rev-vdW-DF2 predicts that cyclo[C(CO)CHCHCHCH] adsorbed on Rh(100) has a shortest bond from adsorbate C to surface Rh of 1.95 Å, a O-C bond length within the adsorbate of 1.20 Å and a longest C-C bond length within the adsorbate of 1.47 Å.